First-principles data

PBE0@PBE predicts that a slab cut parallel to the (110) plane of LiSi2N3 (approximately 9 Å thick, indexed in the ordered unit cell, with Ag on the outermost Li sites) has a VBM depth below vacuum of 6.08 eV.

DFT-PBEsol predicts that BPS4(100) surface (I-4, #82) (film 10.6 angstroms in thickness) has a VBM depth below vacuum of 5.58 eV.

rev-vdW-DF2 gives an atomically thin sheet of Sn2Ge2S3Te (Pm, #6) (N = 2 layers) (remark: doubtful) a VBM depth below vacuum of 4.84 eV.

DFT-PBEsol gives AlInN2(100) surface (Pna21, #33) (film 8.6 angstroms in thickness) a VBM depth below vacuum of 5.38 eV.

When MgO (Fm-3m) is measured, the ionisation energy is 9.1 eV (UPS). DFT (LDA) gives zinc-blende MgO(110) surface (film 6.4 angstroms in thickness) a VBM depth below vacuum of 5.88 eV.

r2SCAN+rVV10 gives an atomically thin sheet of Hf4Se3S5 (Cm, #8) (1 monolayer) a VBM depth below vacuum of 6.21 eV.

DFT-r2SCAN gives PtK2Si2(11-20) surface (P-3m1, #164) (film 5.7 angstroms in thickness) a VBM depth below vacuum of 2.99 eV.

PBE+D3 predicts that a sheet of In3GaTe2Se2 (Cm) (2 layers) (remark: doubtful) has a VBM depth below vacuum of 5.29 eV.